Y3Se2 (space group R-3c), (10-10) surface, 7.9 Å film | HSEsol | work function 3.08 eV
Ni<sub>2</sub>P<sub>2</sub>Sr (space group I4/mmm), (100) face, 7.8-Å-thick slab | DFT-r2SCAN | work function 3.54 eV
CaZnSn (space group F-43m), (110) surface, 4.7 Å film | DFT-HSE06 | work function 2.85 eV
Ta4WCr (space group P4/mmm), (110) surface, 9.0 Å film | DFT-PBEsol | work function 4.73 eV